zinc blende boron monophosphide
functional: BLYP
direction-averaged optical dielectric constant: 8.811
long-wavelength index of refraction (isotropic average): 2.968
refractive index difference n<sub>e</sub> − n<sub>o</sub>: 0.000
measured: electronic permittivity = 8.6 (zincblende), refractive index = 3 (at 632.8 nm, 298 K, Brewster angle)

CaIn2O4 in Fd-3m
functional: r2SCAN+D3(BJ)-ATM
direction-averaged optical dielectric constant: 3.715
long-wavelength index of refraction (isotropic average): 1.927
refractive index difference n<sub>e</sub> − n<sub>o</sub>: 0.000

cubic AgBC<sub>4</sub>N<sub>4</sub> (silver tetracyanoborate) in P-43m
functional: r2SCAN
direction-averaged optical dielectric constant: 2.436
long-wavelength index of refraction (isotropic average): 1.561
refractive index difference n<sub>e</sub> − n<sub>o</sub>: 0.000

Mg2Cd3S2Se3 in R3m
functional: PBEsol
remark: doubtful
direction-averaged optical dielectric constant: 6.032
long-wavelength index of refraction (isotropic average): 2.456

tetragonal ScAgS<sub>2</sub> in P-42<sub>1</sub>m
functional: PBEsol
remark: doubtful
direction-averaged optical dielectric constant: 10.97
long-wavelength index of refraction (isotropic average): 3.312

orthorhombic Ca<sub>2</sub>Y<sub>2</sub>AgAuTe<sub>6</sub> in Amm2, -1% (001) biaxial strain
functional: r2SCAN
remark: doubtful
direction-averaged optical dielectric constant: 9.079
long-wavelength index of refraction (isotropic average): 3.013

cubic TlTaF<sub>6</sub> in Fm-3m
functional: LDA
direction-averaged optical dielectric constant: 2.065
long-wavelength index of refraction (isotropic average): 1.437
refractive index difference n<sub>e</sub> − n<sub>o</sub>: 0.000

trigonal AgAlS<sub>2</sub> (silver aluminum disulfide) in P3m1, +0.75% (11-20) biaxial strain
functional: HLE16
direction-averaged optical dielectric constant: 5.593
long-wavelength index of refraction (isotropic average): 2.365
measured: unstrained AgAlS2 (chalcopyrite, I-42d): refractive index = 2.3

orthorhombic Hf<sub>2</sub>GeTiO<sub>8</sub> in Cmm2, at the lattice parameters of Hf<sub>2</sub>ZrTiO<sub>8</sub>
functional: r2SCAN
direction-averaged optical dielectric constant: 4.968
long-wavelength index of refraction (isotropic average): 2.229

cubic TiO<sub>2</sub> (titania) in Pa-3, at the lattice parameters of GeO<sub>2</sub>
functional: r2SCAN
direction-averaged optical dielectric constant: 8.295
long-wavelength index of refraction (isotropic average): 2.880
refractive index difference n<sub>e</sub> − n<sub>o</sub>: 0.000
measured: unstrained TiO2 (phase not stated): refractive index = 2.71; unstrained TiO2 (rutile, P42/mnm): electronic permittivity = 7.3 (square of refractive index), size of the birefringence = 0.287 (mean value)

rhombohedral CaBiSbTiO<sub>6</sub> in R3
functional: r2SCAN
direction-averaged optical dielectric constant: 5.233
long-wavelength index of refraction (isotropic average): 2.288

rhombohedral SrTiO<sub>3</sub> (strontium titanium oxide) in R-3c
functional: r2SCAN
direction-averaged optical dielectric constant: 5.646
long-wavelength index of refraction (isotropic average): 2.376
refractive index difference n<sub>e</sub> − n<sub>o</sub>: -0.004
measured: SrTiO3 (Pm-3m): electronic permittivity = 6.1 (refractive index squared), refractive index = 2.49 (average index, visible); SrTiO3 (phase not stated): size of the birefringence = 0.001 (single crystal, 99% 18O-substituted, ferroelectric, approximate low-temperature maximum, zero field, rotating analyzer)

trigonal NaAgPtCl<sub>6</sub> in P312
functional: PBEsol
remark: doubtful
direction-averaged optical dielectric constant: 4.043
long-wavelength index of refraction (isotropic average): 2.011

monoclinic BaScTe<sub>3</sub> in C2/m
functional: PBEsol
remark: doubtful
direction-averaged optical dielectric constant: 10.78
long-wavelength index of refraction (isotropic average): 3.283

monoclinic SrTa<sub>2</sub>S<sub>5</sub>O in Cm, uniaxial [001] strain of +1%
functional: PBEsol
remark: doubtful
direction-averaged optical dielectric constant: 8.595
long-wavelength index of refraction (isotropic average): 2.932

hexagonal RbICl<sub>2</sub> (rubidium dichloroiodate) in P6<sub>3</sub>/mmc
functional: r2SCAN+D3(BJ)
direction-averaged optical dielectric constant: 2.493
long-wavelength index of refraction (isotropic average): 1.579
refractive index difference n<sub>e</sub> − n<sub>o</sub>: 0.431